Computed values

revTPSS gives hexagonal IrLi in P-6m2, #187 (+4.5% shear strain between [0001] and [11-20]) (remark: doubtful) a Fermi velocity averaged over the Fermi surface of 4.842 10⁵ m/s.